Q: What does r2SCAN-D4/SMD//B3LYP-D4 give for hydrolytic Si–Si cleavage by solvent water at a SiHF-Si edge position of the H-passivated Si10 cage mimicking Si(100) (associative mechanism, in pure water, 3 extra water molecules treated explicitly) (remark: this method missed its lab check; the change with temperature is unreliable)?
A: The log10 of the Eyring rate constant per bond (s⁻¹) in pure water at 80 °C is 0.9 and the log10 of the Eyring rate constant per bond (s⁻¹) in pure water at 160 °C is 1.6.

Q: What does transition-state theory on r2SCAN+rVV10 give for MoO2Cl2 adsorbed on a full inhibitor layer of 3-hexyne (bound by hexyne + H* → C6H11*; 2.7 per nm²), less one molecule per cell, on native oxide of molybdenum, modeled as amorphous MoO3 with 4.1 OH per nm² (cell footprint 1.46 nm²) (remark: not checked against measurements; one patch of a glass that a learned potential made; with estimated vibrations)?
A: The Arrhenius E_des for intact molecular desorption at 400 °C is 0.69 eV, the log10(A_des / s⁻¹) for molecular desorption at 400 °C is 18.1, the common logarithm of k_des in s⁻¹ for the molecularly adsorbed species leaving intact at 250 °C is 11.4 and the common logarithm of k_des in s⁻¹ for the molecularly adsorbed species leaving intact at 400 °C is 12.9.

Task: estimate the HSE06 ΔSCF result for a Si atom (bonded to 1 O at 1.74 Å, 1 Si at 2.33 Å and 1 Ge at 2.44 Å; 3.1 Å from the defect's centre; 0.8 Å into the amorphous SiO2 from the interface) at an O vacancy with added F (charge -1; 3.8 Å into the amorphous SiO2 from the interface) in a stack of SiO2 on strained Si0.75Ge0.25(001) lattice-matched in plane to Si (remark: atoms' shifts narrowly missed their lab check; one small model of the interface; the alloy is an ordered stand-in; the frozen core made Si's shifts 12% too large in test molecules).
Answer: Si 2p core-level shift relative to the same atom in the defect-free structure -2.47 eV

Q: What does r2SCAN give for In solute at the Σ9(114)[1-10] STGB in bcc Mo (areal solute density 1/0.84 nm⁻²) (remark: not checked against measurements)?
A: The ΔE_seg,FS from substitutional bulk Mo, minimum-energy site on either fracture surface, negative if bound is -2.81 eV.

Task: estimate the r2SCAN-D4/SMD//B3LYP-D4 result for the conversion of Si(CH3)3(OSiF3) and H2O to Si(OH)(CH3)3 and SiF3(OH) in an aqueous medium (un-ionized molecules at 1 M in pure water, without explicit solvation) (remark: checked against only a few measurements).
Answer: ΔG_rxn at 25 °C 11.1 kJ mol⁻¹

Task: estimate the PBE0-D3(BJ) result for the gas-phase reaction Si(tBu)Cl3 → SiHCl3 + Me2C=CH2.
Answer: absolute value of the TS imaginary frequency 548 1/cm, r‡(C···H), breaking 1.806 Å, r‡(Si···C), breaking 2.140 Å and Si-H distance of the forming bond at the TS 1.547 Å

Task: estimate the LAK on r2SCAN geometries result for an O atom (bonded to 2 In and 2 Ga; to 1 In and 2 Ga without the defect; 3.78 Å from the defect) at an O vacancy (charge +2; the missing O was bonded to 1 In, 1 Ga and 1 Zn; nearest metals In at 2.2 Å, Ga at 2.4 Å, Zn at 2.7 Å, Zn at 2.8 Å and In at 3.2 Å) in a-InGaZnO4 (remark: such values missed their lab check; a learned potential made the glass).
Answer: ¹⁷O C_Q -2.48 MHz

Q: What does PBE0-D3(BJ)//ωB97X-D3(BJ) give for cleavage of the SiHI–F bond in gas-phase SiHFI (remark: not checked against measurements)?
A: The bond dissociation energy at 0 K is 5.05 eV.

Q: What does RPBE give for vacancy-mediated W diffusion on the Co sublattice in fluorite-type cobalt disilicide (path: the lowest for long-range travel) (remark: not checked against measurements)?
A: The minimum eigenvalue of ΔP_ij = P_ij(saddle) − ⟨P_ij(ground state)⟩, averaged over orientations, P being the elastic dipole tensor (positive for expansion) is -1.6 eV, the intermediate principal component of the activation elastic dipole, saddle point minus orientation-averaged ground state (positive if it expands the crystal) is 7.6 eV and the maximum eigenvalue of the elastic dipole difference P_saddle − ⟨P_gs⟩, with ⟨ ⟩ the average over orientations (positive = expansive) is 11.7 eV.

Task: estimate the LDA on rescaled PBEsol geometries result for the step along [001] on the (110) surface of wolfram (space group Im-3m, No. 229) (obtained from the unreconstructed stepped (310) surface with single-layer steps and 4.5 Å terraces) (remark: such dipoles came out smaller than the few measured ones).
Answer: step dipole per period along the edge (positive values lower the work function) 0.286 D

Q: What does rev-vdW-DF2 give for O in place of one Si atom 5.4 Å below the Si-terminated C49-TiSi2(021) surface (axes a < c < b) (remark: this method missed its lab check on pure metals; the real surface would probably be partly covered by its own adatoms)?
A: The substitutional formation energy E_f (μ_O from gaseous H2O minus H2, μ_Si from bulk solid Si) is 1.51 eV.

Task: estimate the HSE06 result for C on the O site in wurtzite zinc monoxide (space group P6_3mc, No. 186) (charge -1, spin 1/2, about C1 symmetry, nucleus: Zn with 1 C at 1.95 Å and 3 O at 1.99 to 2.03 Å, 1.95 Å from the atom with the most spin) (remark: the isotropic part lacks core polarization).
Answer: ⁶⁷Zn isotropic hyperfine interaction A_iso 42.8 MHz and Zn-67 anisotropic HFCC A_dip (A∥ = A_iso + 2A_dip) 6.30 MHz

Task: estimate the harmonic transition-state theory on optB88-vdW//rev-vdW-DF2 result for the reaction Al(C2H5)2(acac)* → Al(C2H5)(acac)* + C2H5* on Al/Ir-terminated IrAl(110) (acac: acetylacetonate) (remark: the same calculation in rev-vdW-DF2 missed its lab check on barriers).
Answer: log10 of the reverse rate constant in s⁻¹ at 300 °C, per site at unit coverages 1.8 and log10 of the fraction of gas-phase collisions with the surface that lead to reaction at 300 °C 0.0

Q: What does PBEsol give for a single Cu atom adsorbed on Pd(111) (remark: the same calculation in r2SCAN+rVV10 missed its lab check on metal adatoms)?
A: The adatom binding energy relative to the free atom (negative = bound) is -3.313 eV.

Q: What does B2GP-PLYP-D3(BJ)//ωB97X-D3(BJ) give for the gas-phase ion-pair formation e⁻ + Ru(CO)2(CNMe) → Ru(CO)2⁺ + CNMe⁻ (as loosely held pieces) + e⁻ (CNMe: methyl isocyanide) (remark: not checked against measurements)?
A: The thermodynamic energy threshold E_thr at 0 K is 10.01 eV.

Q: What does optB88-vdW//rev-vdW-DF2 give for CH2C(O)CHC(O)O adsorbed on Cu(111) (remark: the same calculation in rev-vdW-DF2 missed its lab check)?
A: The energy of formation from CH4(g), H2O(g) and H2(g) is 5.80 eV.

Task: estimate the optB88-vdW//rev-vdW-DF2 result for the reaction SiOCH3* → CH3O* + Si* on Si-terminated HfSi(210) (axes b < c < a) (remark: the same calculation in rev-vdW-DF2 missed its lab check).
Answer: reaction barrier measured from the adsorbed reactant 0.42 eV

Task: estimate the transition-state theory on r2SCAN+rVV10 result for the reaction [C2H6N]* + Ru(C6H6)(chd) → [C2H6N]Ru(C6H6)* + chd (Ru(C6H6)(chd) = (benzene)(1,3-cyclohexadiene)ruthenium) at a full inhibitor layer of bis(dimethylamino)dimethylsilane (bound by SiMe2(NMe2)2 → SiC4H12N* + C2H6N*; 1.1 per nm²), less one molecule per cell, on TiN(100) (clean surface) (cell footprint 1.78 nm², gas pressure set to 10 Pa) (remark: not checked against measurements; from a constrained structure, not a true saddle; its electronic state is in doubt; with estimated vibrations).
Answer: log₁₀ of the Arrhenius prefactor for the surface reaction starting from the adsorbed state, in s⁻¹, at 250 °C 13.0 and log10 k_fwd (k_fwd in s⁻¹, adsorbed reactant) at 250 °C -24.3

Q: What does RPBE//rev-vdW-DF2 give for the elementary step Mo(NH2)F2* + H* → Mo(NH2)F* + HF* on β-Mo2N(001) with mixed Mo/N termination?
A: The ΔE‡ from the separately adsorbed reactants is 1.68 eV.

Task: estimate the DD-PBE0 on HSE06 geometries result for substitutional C neighboring an interstitial C atom in diamond cubic elemental silicon (charge 0, spin 1, about D2d symmetry, nucleus: C with 1 C at 1.42 Å and 2 Si at 1.90 Å, part of the defect and with the most spin, mean of 2 alike).
Answer: A_iso(¹³C) 17.6 MHz, anisotropic ¹³C HFC A_aniso (A∥ = A_iso + 2A_aniso) 24.3 MHz and net unpaired spin inside the atomic Voronoi polyhedron 0.567 electrons

Q: What does PBE0-D3(BJ)/SMD//B3LYP-D4 with no outer waters give for the aqueous conversion of [In(C4H5NO4)(H2O)4]⁺ (capped trigonal prismatic, singlet, ligand bound by 1 amine N and 2 carboxyl O) to [In(C4H5NO4)(H2O)3]⁺ (octahedral, singlet, ligand bound by 1 amine N and 2 carboxyl O) (balanced by liquid water; ligand, in any protonation state: iminodiacetate) (remark: not checked against measurements)?
A: The standard free energy change ΔG° at 25 °C is -9.5 kJ mol⁻¹.

Q: What does a collision-limit estimate on r2SCAN-D4//PBE0-D3(BJ) give for the gas-phase reaction Bi(iPr)Cl2 → BiCl2 + iPr (remark: not checked against measurements)?
A: The upper-limit estimate of log10(k_∞ / s⁻¹) at T = 200 °C is 1.0, the upper-limit estimate of log10(k_∞ / s⁻¹) at T = 300 °C is 4.2 and the upper-limit estimate of log10(k_∞ / s⁻¹) at T = 400 °C is 6.5.

Q: What does r2SCAN-D4//ωB97X-D3(BJ) give for the gas-phase dissociative electron attachment e⁻ + GaMe(NCO) → GaMe + NCO⁻ (remark: not checked against measurements)?
A: The thermodynamic energy threshold E_thr at 0 K is -0.33 eV.

Task: estimate the r2SCAN+rVV10 result for the reaction O-H* + HfCp(OMe)3 → O-Hf(C5H5)(OMe)2* + MeOH (HfCp(OMe)3 = (cyclopentadienyl)trimethoxohafnium) on hydroxylated monoclinic ZrO2(-111) with 4.5 bridging OH nm⁻² (cell footprint 1.33 nm²).
Answer: Bader net atomic charge of the reacting H at the saddle point 0.63 e and Bader net atomic charge of the reacting Hf at the saddle point 2.58 e

Q: What does ωB97M-V//ωB97X-D3(BJ) give for the gas-phase dissociative ionization e⁻ + Ge(NMe2)4 → Ge(NMe2)3⁺ + NMe2 + 2 e⁻ (remark: not checked against measurements)?
A: The thermodynamic energy threshold E_thr at 0 K is 8.73 eV.

Task: estimate the scalar-relativistic Hartree-Fock result for an isolated Te⁰–I⁰ atom pair (lowest-lying state found, measured from the free-atom dissociation limit) (remark: not checked against measurements).
Answer: interaction energy ΔE_int at 0.35 Å 9931.0 eV, interaction energy ΔE_int at 0.4 Å 6982.0 eV, interaction energy ΔE_int at 0.45 Å 5041.6 eV, interaction energy ΔE_int at 0.5 Å 3733.8 eV, interaction energy ΔE_int at 0.6 Å 2107.1 eV and interaction energy ΔE_int at 0.7 Å 1261.1 eV

Task: estimate the r2SCAN+rVV10 result for Hf0.5Zr0.5O2, polar orthorhombic phase (Pca21) ((101) film, +1% epitaxial strain, one Hf16Zr16O64 SQS supercell).
Answer: Z*(Hf), mean 5.25 e, Z*(Zr), mean 5.34 e and Z*(O), mean -2.65 e

Q: What does TASK on r2SCAN+rVV10 geometries give for 2H-WSe2 (P63/mmc) substitutionally doped with nitrogen to 5.0×10²⁰ cm⁻³ (1.56% of the selenium sites) (layered bulk, periodic dopants (q = 0), undoped r2SCAN+rVV10 cell, w/o SOC) (remark: not checked against measurements; its carriers are neither clearly free nor bound; the valence band edge is ill-defined)?
A: The calculated mean energy of the in-gap dopant band (minority spin, VBM = 0) is 0.14 eV, the calculated bottom of the in-gap minority-spin impurity band, measured from the valence band maximum is 0.09 eV, the calculated upper limit of the minority-spin band of impurity gap states above the valence-band maximum (VBM) is 0.25 eV, the band filling of the minority-spin impurity states in the gap is 10 %, the N site-projected character of the minority-spin impurity band (IB) within the bandgap is 12 % and the total projected weight on N's neighbors of the in-gap impurity states in the minority spin channel is 15 %.

Task: estimate the ωB97M(2)//PBE0-D3(BJ) result for the gas-phase reaction CoCp(chd) + H2 → CoH(chd) + CpH (chd: 1,3-cyclohexadiene) (remark: not checked against measurements; far from the other functionals).
Answer: ΔH_rxn at 298 K 395.6 kJ mol⁻¹

Task: estimate the HSE06 on r2SCAN+rVV10 geometries result for wurtzite GaN with Gd on 8.33% of the cation sites (stress-free, one quasi-random Ga44Gd4N48 cell) (remark: this method missed its lab check; 4f levels left out).
Answer: calculated band gap (counting any defect levels) 3.18 eV

Q: What does rev-vdW-DF2 give for the reaction AlH(N(CH3)2)* → AlH* + N(CH3)2* on Al/Rh-terminated RhAl(110)?
A: The d(Al–N) at the transition state for the bond being cleaved is 2.65 Å, the ν_imag of the transition state (magnitude, slab frozen) is 143 1/cm, the net Bader charge of the adsorbate at the transition state is 0.40 e and the zero-point vibrational energy correction to the forward reaction barrier is -0.02 eV.

Task: estimate the PW6B95-D3(BJ)//ωB97X-D3(BJ) result for GeCl4 + Si2H6 → GeHCl3 + SiH3SiH2Cl (gas-phase ligand exchange) (remark: not checked against measurements).
Answer: Δ_rH(298 K) -26.5 kJ mol⁻¹